DFT results

r2SCAN predicts that tetragonal Rh2WO6(001) in P42/mnm (13.5 Å film) has a mean nearest-neighbour distance of 1.925 angstrom, a film thickness measured between the outermost atomic centers of 11.92 angstrom and a minimum distance between any two atoms of 1.809 angstrom.
r2SCAN gives orthorhombic Ga5N3SeS2 in Pmm2 a R(589 nm) of 20.97 %, a n(589 nm) of 2.684, a k (589 nm) of 0.110, a n(193 nm) of 2.686 and a k (193 nm) of 1.832.